Simulation summary

| Compound | Symmetry | System | Functional | Remark | Result |
|---|---|---|---|---|---|
| MgZn5S4Te2 | Cm | on the lattice of CdZn5S4Te2 | r²SCAN | - | calculated direct gap Eg,dir 1.484 eV |
| Cd3Mg3S5Se | P3m1, No. 156 | - | r²SCAN | doubtful | lattice thermal conductivity κL along c at 300 K 5.027 W/(m·K) |
| SnGeSi4 | P3m1 | - | TM | - | formation energy per atom 0.10 eV atom⁻¹ |
| Heusler Ru2VSi | - | at p = 7.5 GPa | WC | not the ground state | net magnetic moment μ 0.21 μ_B/atom |
| TaHf3C2N2 | P4/mmm, No. 123 | - | r2SCAN+SOC | - | calculated bandgap 0.00 eV |
| Ga2InN3 | Imm2, No. 44 | (100)-plane biaxial strain: -1% | DD-PBE0 | - | calculated bandgap 1.78 eV |
| Tl4SbBi3 | P-43m, No. 215 | - | TASK | - | density of states within about 0.2 eV of the Fermi energy 0.131 states/eV per atom |
| CrSnO2 | P63/mmc | - | r²SCAN | - | density of states within about 0.2 eV of the Fermi energy 0.101 states/eV per atom; spin polarisation of the electronic states near the Fermi level 4.56 %; maximum local spin moment 2.631 μB |